Computed values

an MFM capacitor at 0 V (ferroelectric: tetragonal P4mm PbTiO3 (001), both electrodes: Pt (001)) (25 cation planes thick, ending in TiO2, fcc Pt strained to fit the film, abrupt single-domain model) was studied in PBEsol on r²SCAN+rVV10 geometries (remark: not checked against measurements; a band edge may be pinned at the Fermi level), where its internal electric field along the film normal (positive along the polarization) equals -0.9 MV/cm.